Calculated properties

fcc copper (111) surface with 5.6 nitrogen atoms per square nanometer, deposited at random sites and annealed, ensemble average over 2 supercells, each 89 Å² in surface area by r²SCAN (remark: some of the deposited atoms didn't stay) => mean Cu-N bond length between added atoms and the substrate 1.92 Å